Simulation summary

We ran RPBE on r²SCAN geometries on Ti migration by the vacancy mechanism in NbC in Fm-3m (on Nb's site, paired with a vacancy of Nb) (remark: the same calculation in r2SCAN missed its lab check; the ideal crystal is unstable in this method) and found that its activation energy of diffusion at a fixed vacancy concentration is 4.88 eV. We ran RPBE on r²SCAN geometries on Be diffusion by exchange with a vacancy in NbSi2 in P6222 (replacing silicon, with a silicon-site vacancy as its partner) (remark: the same calculation in r2SCAN missed its lab check) and found that its activation energy of diffusion at a fixed vacancy concentration is 0.91 eV. When V migration by the vacancy mechanism in CuAl2 in I4/mcm (on Al's site, paired with a vacancy of Al) is calculated with r2SCAN (remark: this method missed its lab check; an upper bound), the activation energy of diffusion at a fixed vacancy concentration is 0.68 eV. When Cr diffusion by exchange with a vacancy in ZrC in Fm-3m (replacing zirconium, with a zirconium-site vacancy as its partner) is calculated with PBEsol on r²SCAN geometries (remark: the same calculation in r2SCAN missed its lab check; a lower path may be missing), the activation energy of diffusion at a fixed vacancy concentration is 3.60 eV. We ran optB86b-vdW on r²SCAN geometries on Be migration by the vacancy mechanism in RuAl in Pm-3m (on Al's site, paired with a vacancy of Al) (remark: the same calculation in r2SCAN missed its lab check; an upper bound; the vacancy wasn't relaxed in its final electronic state) and found that its activation energy of diffusion at a fixed vacancy concentration is 2.84 eV. When Ca diffusion by exchange with a vacancy in Ti2N in P42/mnm (replacing titanium, with a titanium-site vacancy as its partner) is calculated with r2SCAN (remark: this method missed its lab check), the activation energy of diffusion at a fixed vacancy concentration is 2.07 eV. We ran RPBE on r²SCAN geometries on In diffusion by exchange with a vacancy in AlSc in Pm-3m (replacing aluminum, with an aluminum-site vacancy as its partner) (remark: the same calculation in r2SCAN missed its lab check; an upper bound) and found that its activation energy of diffusion at a fixed vacancy concentration is 2.34 eV. When Cd migration by the vacancy mechanism in IrAl in Pm-3m (on Ir's site, paired with a vacancy of Ir) is calculated with PBEsol on r²SCAN geometries (remark: the same calculation in r2SCAN missed its lab check; an upper bound), the activation energy of diffusion at a fixed vacancy concentration is 4.54 eV.